crystal; space group; case; theory; remark; result
InGaZnO4 in a low-density amorphous state at 5.24 g/cm³; -; O atom (bonded to 1 In and 3 Zn at 1.93 to 2.21 Å), defect-free, quenched sample 1; LAK on r²SCAN geometries; "such values missed their lab check; a learned potential made the glass"; quadrupole coupling C_Q of ¹⁷O 1.96 MHz
pair of identically oriented InSe monolayers undergoing interlayer slip from AbbA BccB to AbbA CaaC stacking; -; under a vertical pressure of 8 GPa, sites lettered from the bottom, anions in capitals; DFT (LDA); not checked against measurements; "2D elastic constant C11 of one layer 57.5 N/m; 2D elastic constant C12 of one layer 16.5 N/m"
reaction Ru(EtCp)2* → Ru(cyclo[C(CHCH3)CHCHCHCH])(EtCp)* + H* on Ru(0001) precovered with 3.8 NH per nm²; -; 1.59 nm² cell; harmonic transition-state theory on RPBE//rev-vdW-DF2; "may be too fast, as any rise to the separated fragments isn't counted; the reactant is unbound in this method, so this means little"; "log10 of the forward rate constant in s⁻¹ (200 °C) 5.3; log10 of the forward rate constant in s⁻¹ (300 °C) 6.6; log10 of the forward rate constant in s⁻¹ (400 °C) 7.5"
GeH(GeH3)2-H + H2O2 reaction (Ge–H oxidation, aqueous, Ge cluster model); -; 2 further explicit waters, etchant at 1 mol/L, one-step oxidation; ωB97M-V/C-PCM//B3LYP-D4; this method missed its lab check; "Gibbs energy of the reactant complex relative to the separated reactants (25 °C) 45.3 kJ/mol; Gibbs energy of the product complex relative to the separated reactants (25 °C) -326.3 kJ/mol"
Si-rich hydrogenated amorphous silicon nitride (a-SiN:H, 13 at.% H, Si52N56H16 supercell); -; reaction Si-Si + HF → Si-F + H-Si of one molecule with one Si-Si bond, at one 2.56 Å bond picked for a low transition state, with the attacked Si bonded to 1 H, 2 N and 1 Si, and the leaving Si to 1 N and 3 Si at angles of 89°, 118° and 126° to the bond; transition-state theory on r²SCAN+rVV10; "not checked against measurements; the glass is a bond-switching model; other bonds change too; the highest of 4 saddles; a higher saddle may lie on the way; no tunnelling or back reaction"; log10 of the prefactor in s⁻¹ (including the zero-point term, 900 °C) 12.7
freestanding (101)-oriented rutile SnO2 (P42/mnm) film 6 cation layers thick; -; with 1 × (O replaced by 2 Cl) on each face per 27 Å² cell; r²SCAN+rVV10; not checked against measurements; "mean bond length of Cl bound to 1 cation (at the surface) 2.37 Å; mean Bader charge of Cl bound to 1 cation (at the surface) -0.55 e; mean bond length of Cl bound to 2 cations (at the surface) 2.51 Å; mean Bader charge of Cl bound to 2 cations (at the surface) -0.52 e; mean bond length of O bound to 2 cations (at the surface) 1.95 Å; mean Bader charge of O bound to 2 cations (at the surface) -1.21 e"
hexagonal Ti; P6_3/mmc; C interstitial defect, most stable site, C next to 6 Ti, C taken from CH4 with release of H2; DFT (r2SCAN); this method missed its lab check on heats of solution; "solution energy (without zero-point energy) -0.60 eV; solution energy (with zero-point energy) -1.16 eV"
amorphous Ta2O5 with 4.7×10¹⁴ OH/cm²; -; reaction O-H* + MoO2(acac)2 → O-MoO(OH)(acac)2* (MoO2(acac)2 = bis(acetylacetonato)dioxomolybdenum), 1.27 nm² cell; r²SCAN+rVV10; "one patch of a glass that a learned potential made; the slab has a lower form"; "Bader charge of the reacting H atom at the transition state 0.64 e; Bader charge of the reacting Mo atom at the transition state 2.80 e"
non-crystalline In–Ga–Zn oxide with [In]:[Ga]:[Zn] = 1:3:6; -; "O atom (bonded to 3 Zn; 3.59 Å from the defect) at an O vacancy holding one H (charge +1; as H on metal; the missing O was bonded to 2 Ga and 1 Zn; nearest metals Ga at 1.8 Å, Zn at 2.3 Å, Ga at 2.3 Å, Zn at 3.1 Å and Ga at 3.1 Å)"; HSE06 on r²SCAN geometries; "such values missed their lab check; a learned potential made the glass"; quadrupole coupling C_Q of ¹⁷O 4.68 MHz
amorphous Ga2O3; -; O atom (bonded to 3 Ga at 1.87 to 1.96 Å), defect-free, quenched sample 2; DFT (r2SCAN); "such values missed their lab check; a learned potential made the glass"; "quadrupole coupling C_Q of ¹⁷O 5.54 MHz; field-gradient asymmetry η 0.54"
β-MoSi2; P6222; interstitial B; DFT (r2SCAN); "the spin is unsure; a lower state may be missing"; "unpaired electrons (charge +3) 0.0; unpaired electrons (charge +2) 1"
the gas-phase dissociation TiCl3(NH3)⁻ → TiCl2(NH3)⁻ + Cl; -; -; ωB97M-V//ωB97X-D3(BJ); "not checked against measurements; a ground state's spin is unsure; spin-contaminated"; dissociation energy at 0 K 5.53 eV